First-principles data

Calculations on AuCLa₂Rh (space group P4/mmm, no. 123) with vdW-DF2 (remark: without LO-TO splitting) yield a highest-frequency Γ mode without LO–TO splitting of 616 1/cm.
With GGA-PBEsol, we obtain for Ag₂Ga₂Sr (space group I4/mmm, no. 139) a frequency of the lowest Γ-point optical mode (negative values denote imaginary frequencies) of 36.85 1/cm.
With r²SCAN, we obtain for In3Al4P4Bi3 (space group R3m) a theoretical density of 5.148 g cm⁻³, a mean distance to the closest neighbouring atom of 2.551 angstrom, a lattice constant a of 3.819 angstrom, a length of lattice vector c of 92.19 angstrom and a Bi-site bond length averaged over the 4 nearest neighbours of 3.276 angstrom.
With HSE, we obtain for B₂ReV (space group Amm2, no. 38) (remark: without LO-TO splitting) a highest-frequency Γ mode without LO–TO splitting of 757 1/cm.
With PET-OMat-S (machine-learned potential), we obtain for Mo2RuRh3Si2 (space group I4mm) a Hill shear modulus of 127.7 GPa, a VRH Young's modulus of 326.0 GPa, a highest Γ-point phonon frequency of the simulation cell of 367.6 1/cm, a Hill-averaged Poisson ratio of 0.276, a longitudinal wave velocity of the polycrystalline aggregate of 6.448 km/s and a polycrystalline shear wave velocity of 3.584 km/s.
With vdW-DF2, we obtain for Mg₂O₃Zn (space group P3m1, no. 156) (P = 12 GPa) a volume per atom of 10.9 Å3/atom.
Calculations on Ag₂S₂Se₂SiZn (space group C2, no. 5) with GGA-PBEsol (remark: without LO-TO splitting) yield a highest-frequency Γ mode without LO–TO splitting of 482 1/cm.
Calculations on Cs3RbAu2Bi2 (space group Pm) with r²SCAN+SOC (remark: doubtful) yield an orientationally averaged effective hole mass (harmonic average) of 1.700 m0.
Calculations on K3TeO3F3 (space group R3) with GGA-PBEsol yield a static k value of 6.9.
Calculations on Na₂O₆SnTe (space group R3̄, no. 148) with GGA-PBEsol yield a ΔHf of -1.51 eV atom⁻¹.
Calculations on AuBiPb (space group F4̄3m, no. 216) with rev-vdW-DF2 (remark: without LO-TO splitting) yield a highest-frequency Γ mode without LO–TO splitting of 79 1/cm.
With GGA-PBEsol, we obtain for Au₇Cu (space group Fm3̄m, no. 225) (remark: without LO-TO splitting) a highest-frequency Γ mode without LO–TO splitting of 169 1/cm.
With LDA, we obtain for 3R-MoSe2 (space group R3m) a volume per atom of 19.6 Å3/atom.
With vdW-DF-cx, we obtain for rubidium tetrachlorozincate (space group I4/mmm, no. 139) (remark: without LO-TO splitting) a highest-frequency Γ mode without LO–TO splitting of 253 1/cm.
Calculations on Bi₂Sc₃ (space group R3̄m, no. 166) with OFR2 yield a ΔHf of -0.51 eV atom⁻¹.
With SevenNet-l3i5 (machine-learned potential), we obtain for Co₄InMnTl₂ (space group Pmmm, no. 47) (remark: doubtful: it relaxed to a cell whose proportions differ from the given one's by over 8%; without LO-TO splitting) a highest-frequency Γ mode without LO–TO splitting of 201 1/cm.